DFT results

Q: What does DFT (PBEsol) give for Cu2 In1 S4 Sc1 (P222₁, orthorhombic)?
A: The heat of formation is -0.84 eV atom⁻¹.

Q: What does DFT (r2SCAN) give for Ag1 Au1 Ba2 In1 (Imm2, orthorhombic) (uniaxial [010] strain of -1.2%)?
A: The a-axis length is 4.856 Å, the unit-cell parameter b is 9.806 Å, the lattice parameter c is 6.509 Å, the density ρ is 7.439 g/cc, the ⟨dNN⟩ is 3.132 Å and the distance from silver to the closest atom in its first coordination shell is 2.921 Å.

Q: What does PBEsol+SOC give for V3Ag (Pm-3m) (at 2.5 GPa)?
A: The density of states within about 0.2 eV of the Fermi energy is 1.662 states/eV per atom and the ⟨vF⟩ is 2.375 10⁵ m/s.

Q: What does DFT-LDA give for Ge1 In1 P1 (P6₃mc, hexagonal) ((11-20)-plane biaxial strain: -3%)?
A: The density of states within about 0.2 eV of the Fermi energy is 0.368 states/eV per atom.

Task: estimate the hybrid DFT (HSE06) result for spinel CdIn₂O₄ (pressure: 4 GPa).
Answer: me* 0.23 m_e

Q: What does DFT (r2SCAN) give for Ga5 N4 P1 (I-4m2, tetragonal) (biaxially strained by +1% in the (001) plane, cell otherwise fixed)?
A: The ⟨dNN⟩ is 2.024 Å, the distance from phosphorus to the closest atom in its first coordination shell is 2.266 Å and the longest P bond length in the first coordination shell is 2.266 Å.

Task: estimate the PET-OMAD-S (machine-learned potential) result for Nb1 Si2 Zr3 (Cmcm, orthorhombic).
Answer: lowest zone-center optical phonon frequency (negative if imaginary) 96.18 cm⁻¹

Task: estimate the revTPSS result for Nb1 O4 Tl1 (P2/c, monoclinic) (keeping the InNbO₄ lattice).
Answer: me* 0.83 m_e